With r²SCAN, we obtain for Ag2Au5Zn (I4/mmm) a resistivity times mean free path along worst axis of 10.5 ×10⁻¹⁶ Ω m². With r²SCAN, we obtain for ZrIrSi (Pnma) a resistivity times mean free path along worst axis of 26.7 ×10⁻¹⁶ Ω m². With r²SCAN, we obtain for Hf2TiIn3 (Cmmm) a resistivity times mean free path along worst axis of 33.5 ×10⁻¹⁶ Ω m². With r²SCAN, we obtain for Cu5Au2 (C2/m) a resistivity times mean free path along worst axis of 8.98 ×10⁻¹⁶ Ω m². With r²SCAN, we obtain for Au5Al (Cmmm) a resistivity times mean free path along worst axis of 13.0 ×10⁻¹⁶ Ω m². Calculations on Rh2CuSn4 (R-3m) with r²SCAN yield a resistivity times mean free path along worst axis of 22.7 ×10⁻¹⁶ Ω m². With r2SCAN+rVV10, we obtain for K3NpV2Se6 (C2/m) a resistivity times mean free path along worst axis of 240 ×10⁻¹⁶ Ω m² and a spin polarisation of current of 100 %. Calculations on Zr5InSb3 (P63/mcm) with r²SCAN yield a resistivity times mean free path along worst axis of 35.2 ×10⁻¹⁶ Ω m². Calculations on Zr2Ir2Zn (Immm) with r²SCAN yield a resistivity times mean free path along worst axis of 18.2 ×10⁻¹⁶ Ω m². With r²SCAN, we obtain for TaPtSi (Pnma) a resistivity times mean free path along worst axis of 20.3 ×10⁻¹⁶ Ω m². Calculations on MgAg2In (P63/mmc) with r²SCAN yield a resistivity times mean free path along worst axis of 19.0 ×10⁻¹⁶ Ω m². With r²SCAN, we obtain for YGaSn2 (P4/mmm) a resistivity times mean free path along worst axis of 17.6 ×10⁻¹⁶ Ω m². With r²SCAN, we obtain for URuB4 (Cmmm) a resistivity times mean free path along worst axis of 26.7 ×10⁻¹⁶ Ω m². With r²SCAN, we obtain for Ni8AlP2 (Immm) a resistivity times mean free path along worst axis of 19.2 ×10⁻¹⁶ Ω m². Calculations on K2Th2PuTe6 (C2/m) with r2SCAN+rVV10 yield a resistivity times mean free path along worst axis of 337 ×10⁻¹⁶ Ω m² and a spin polarisation of current of 96 %. With r²SCAN, we obtain for VPd5 (Amm2) a resistivity times mean free path along worst axis of 24.7 ×10⁻¹⁶ Ω m². Calculations on MoFePt4 (C2/m) with r²SCAN yield a resistivity times mean free path along worst axis of 39.0 ×10⁻¹⁶ Ω m². With r²SCAN, we obtain for TiNbGe2Sb2 (P4mm) a resistivity times mean free path along worst axis of 84.8 ×10⁻¹⁶ Ω m². Calculations on Cu3Zn2 (C2/m) with r²SCAN yield a resistivity times mean free path along worst axis of 8.50 ×10⁻¹⁶ Ω m². Calculations on Sr3Pt7Cu2 (R-3m) with r²SCAN yield a resistivity times mean free path along worst axis of 29.0 ×10⁻¹⁶ Ω m². With r²SCAN, we obtain for Y6SiP2S3 (C2/m) a resistivity times mean free path along worst axis of 24.0 ×10⁻¹⁶ Ω m². Calculations on ZrTaRu (Cmcm) with r²SCAN yield a resistivity times mean free path along worst axis of 29.5 ×10⁻¹⁶ Ω m². Calculations on Au6Zn8Sn (R-3) with r²SCAN yield a resistivity times mean free path along worst axis of 19.3 ×10⁻¹⁶ Ω m². With r²SCAN, we obtain for PtZnGa (P42/mmc) a resistivity times mean free path along worst axis of 10.6 ×10⁻¹⁶ Ω m².